Q: What does MACE-MPA-0 (machine-learned potential) give for PbSn3Se4 [Cmmm, orthorhombic]?
A: The formation enthalpy is -0.47 eV/atom.

Q: What does DFT-HSE06 give for Sc2AuGa3 [P3m1, trigonal]?
A: The density of states within about 0.2 eV of the Fermi energy is 0.179 states/eV per atom.

Q: What does DFT-r2SCAN give for Mn3FeNi2 [P4/mmm] (-3% biaxial strain in the (110) plane)?
A: The density of states within about 0.2 eV of the Fermi energy is 0.498 states/eV per atom, the spin polarisation in the vicinity of the Fermi level is -52.00 %, the maximum spin magnetic moment on a single atom is 3.669 Bohr magnetons, the E(ε) − E(0) is 62.74 meV atom⁻¹ and the average of the two in-plane principal stresses (tension taken as positive) is -17.38 GPa.

Task: estimate the GLLB-SC result for t-HfO2 (at 5 GPa).
Answer: calculated Eg^dir 7.928 eV
In the lab, HfO2 (phase not stated) at ambient pressure shows a smallest direct gap of 5.9 eV.

Q: What does OFR2 give for TiRhAs [F-43m, cubic]?
A: The directionally averaged hole effective mass (harmonic mean) is 0.567 mₑ.

Q: What does DFT-r2SCAN give for TaAuZn4 [P6/mmm, hexagonal]?
A: The density of states within about 0.2 eV of the Fermi energy is 0.337 states/eV per atom, the direction-averaged ωp is 5.060 eV, the intraband plasma energy for polarisation parallel to the c axis is 6.070 eV, the direction-averaged resistivity scaling figure of merit (ρ0λ) is 13.31 10⁻¹⁶ Ω m², the ρλ figure of merit for basal-plane transport is 16.97 10⁻¹⁶ Ω m² and the c-axis resistivity–mean free path product is 9.296 10⁻¹⁶ Ω m².

Q: What does rev-vdW-DF2 give for Sn3Si5 [R3m, rhombohedral]?
A: The average volume per atom is 26.1 Å3/atom.

Task: estimate the DFT-HSE06 result for Hf2Mo [I4/mmm, tetragonal].
Answer: calculated band gap 0.00 eV

Task: estimate the DFT-r2SCAN result for CaVMnP2 [I-4m2] (remark: doubtful: it relaxed to a cell whose proportions differ from the given one's by over 8%).
Answer: calculated band gap 0.00 eV

Task: estimate the MS2 result for MgAs2O6 [P-31m, trigonal] (remark: doubtful: it includes the strain energy of another functional's geometry).
Answer: formation enthalpy -1.67 eV/atom

Task: estimate the DFT-HSE06 result for Fr2NbSeCl5 [I4mm, tetragonal] (+3% uniaxial strain along [001], other dimensions held).
Answer: calculated band gap 2.71 eV

Q: What does optB88-vdW give for TeI3 [Cm, monoclinic]?
A: The average volume per atom is 44.4 Å3/atom.

Q: What does AM05 give for La3YO [Pm-3m, cubic]?
A: The density of states within about 0.2 eV of the Fermi energy is 0.837 states/eV per atom, the Hill-averaged shear modulus GH is 32.99 GPa, the VRH-averaged elastic modulus E is 82.65 GPa, the C11 is 88.61 GPa, the C12 is 39.26 GPa and the C44 is 40.06 GPa.

Task: estimate the PET-MAD-S 1.6 (machine-learned potential) result for RbSrH2F [P4/mmm, tetragonal].
Answer: Hill-averaged shear modulus GH 17.42 GPa, VRH-averaged elastic modulus E 42.68 GPa, C11 52.00 GPa, C12 3.62 GPa, C13 7.58 GPa and C33 105.0 GPa

Q: What does HSE06+BSE give for Na2ZnCl4 [Cmmm, orthorhombic]?
A: The Eb^exc of the direct-exciton ground state is 1.356 eV, the optical gap (lowest bright exciton) is 4.865 eV and the refractive index at 589 nm including excitonic effects is 1.819.

Task: estimate the HSEsol result for Sr2TaNbF14 [Pm, monoclinic].
Answer: calculated band gap 6.87 eV

Q: What does optB86b-vdW give for AlGa3SnAs2Se [Cm, monoclinic]?
A: The electron band mass is 0.03 mₑ.

Task: estimate the DFT-r2SCAN result for BaCu2S2 [I41/amd, tetragonal] (remark: without LO-TO splitting).
Answer: highest phonon wavenumber at q = 0 (without LO–TO splitting) 394 cm⁻¹

Task: estimate the PET-OMat-S (machine-learned potential) result for Al4P3As [I-42m] (-1.2% uniaxial strain along [001]).
Answer: average volume per atom 21.4 Å3/atom

Task: estimate the DFT-HSE06 result for YAlGe [Cmcm].
Answer: calculated band gap 0.00 eV

Task: estimate the r2SCAN+rVV10 result for SnPbSeTe [Pmn21, orthorhombic].
Answer: frequency of the lowest Γ-point optical mode (negative values denote imaginary frequencies) 21.80 cm⁻¹

Q: What does HLE16 give for MgAgGaTe3 [Cm, monoclinic]?
A: The calculated band gap is 0.81 eV.

Q: What does DFT-r2SCAN give for ZnPt2In [Pmm2] (+1% biaxial strain in the (010) plane)?
A: The average volume per atom is 16.2 Å3/atom.

Task: estimate the PBEsol+D3 result for GeF4 [I-43m] (at 6 GPa) (remark: without LO-TO splitting).
Answer: highest phonon wavenumber at q = 0 (without LO–TO splitting) 777 cm⁻¹